Calculated properties

Q: What does r²SCAN give for Lu5Si3C (P63/mcm, #193)?
A: The length of lattice vector a is 8.192 Å and the length of lattice vector c is 6.204 Å.

Task: estimate the scalar-relativistic r2SCAN result for a single gas-phase pair of neutral Ti and La atoms (lowest electronic state found, unrestricted calculation).
Answer: mean-square total spin ⟨S²⟩ at a distance of 0.3 Å 0.76, mean-square total spin ⟨S²⟩ at a distance of 0.35 Å 0.75, mean-square total spin ⟨S²⟩ at a distance of 0.4 Å 0.86, mean-square total spin ⟨S²⟩ at a distance of 0.45 Å 4.16, mean-square total spin ⟨S²⟩ at a distance of 0.5 Å 0.76 and mean-square total spin ⟨S²⟩ at a distance of 0.6 Å 0.75

Q: What does a collision-limit estimate on PBE0-D3(BJ) give for the gas-phase reaction W(tBu)F5 → WF5 + tBu (remark: not checked against measurements)?
A: The log10(k∞,max/s⁻¹) at 200 °C is 3.5, the log10(k∞,max/s⁻¹) at 300 °C is 6.5 and the log10(k∞,max/s⁻¹) at 400 °C is 8.6.

Q: What does r2SCAN+rVV10 give for an amorphous InGaZnO4 slab with 15.5 H adatoms per nm² on its originally bare surface (1.16 nm² surface cell) (remark: a rebuilt layer, which a real surface needn't reach; electrons probably enter the slab's conduction band, so it's sensitive to the cell and method; one patch of a glass that a learned potential made)?
A: The mean Bader charge of added H bonded to 1 O is 0.61 e and the ⟨d(H–O)⟩ for added H bonded to 1 O is 0.985 Å.

Q: What does ωB97M-V/C-PCM//B3LYP-D4 give for the aqueous oxidation of the Si-Ge bond of Si(OSiH3)(GeH3)2-GeH3 (a cluster model of SiGe under its native oxide) by peracetic acid (3 further explicit waters, etchant at 1 mol/L, one-step oxidation) (remark: this method missed its lab check)?
A: The free energy of the pre-reaction complex with respect to the isolated reactants at 25 °C is 33.5 kJ/mol, the Gibbs energy of the transition state relative to the separated reactants (Si-O forms, Ge-O forms, Si-Ge breaks, O-O breaks and H transfer, 25 °C) is 115.6 kJ/mol and the free energy of the product complex with respect to the isolated reactants at 25 °C is -417.0 kJ/mol.

Q: What does RPBE//rev-vdW-DF2 give for the formation of Mo(NH)Cl4* and H* from Mo(NH2)Cl4* on the Mo/N-terminated β-Mo2N(001) slab?
A: The forward barrier Ea,fwd, referenced to the adsorbed reactant is 1.39 eV.

Q: What does ωB97M-V//ωB97X-D3(BJ) give for the gas-phase dissociation Mo(C4H6)(CO)2⁺ → Mo(CO)2⁺ + 1,3-C4H6 (ligand: butadiene) (remark: not checked against measurements; far from the other functionals; a ground state's spin is unsure)?
A: The 0 K dissociation energy is 2.67 eV.

Q: What does HSE give for wurtzite Al0.75Sc0.25N with Ca on 2.08% of the cation sites and Hf on 2.08% of the cation sites (stress-free, one quasi-random Al34Sc12HfCaN48 cell) (remark: the same calculation in r2SCAN+rVV10 missed its lab check)?
A: The kt² is 16.3 %.

Task: estimate the r2SCAN+rVV10//rev-vdW-DF2 result for H2* dissociation to 2 H* on Mo(110) pre-covered with 10.7 F atoms/nm² (surface cell area 1.12 nm²) (remark: the same calculation in rev-vdW-DF2 missed its lab check on clean surfaces' barriers; the layer has a lower arrangement that the search missed).
Answer: reverse reaction barrier with respect to separately adsorbed products 1.05 eV, transition-state energy referenced to the vapour-phase reactant -0.17 eV and ETS(covered) − ETS(clean), both relative to the gas phase 0.28 eV

Task: estimate the RPBE result for B-doped Ir(111)/bcc Ta(110) coincidence interface (solute coverage 1 atom per 0.77 nm², 6:5 coincidence cell, 19.5° rotation, Ta strained 0.8% and -1.3%) (remark: not checked against measurements; an idealized interface, with no sites tried inside the Ta).
Answer: lowest segregation energy, referenced to an interstitial site in bulk Ir (negative values favour segregation) -0.56 eV

Q: What does RPBE ΔSCF on r2SCAN+rVV10 geometries give for an F atom (bonded to Mo; F-Mo 1.84 Å) of intact adsorbed MoF6 on TiN(111), with a full layer of O in the places of the next N, and H on one O in three (coverage 1.08 per nm²) (remark: not checked against measurements; an idealized termination; may be in another magnetic state; a bond of the surface opens)?
A: The ΔBE(F 1s) vs. F bonded to Mo in MoF6(g) (adsorbate-free surface work function Φ added) is -5.30 eV.

Q: What does PBEsol + a Boltzmann size-effect model give for CsCl-type ScAl (orientation-averaged, single crystal, diffuse surface scattering (p = 0)) (remark: not checked against measurements; its bulk resistivity comes from a calculation that missed its lab check)?
A: The ρ(295 K) of a square wire, w = h = 5 nm is 54.1 micro-ohm cm, the ρ(295 K) of a square wire, w = h = 10 nm is 34.5 micro-ohm cm, the ρ(295 K) of a square wire, w = h = 20 nm is 24.5 micro-ohm cm and the ρ(295 K) of a square wire, w = h = 50 nm is 18.7 micro-ohm cm.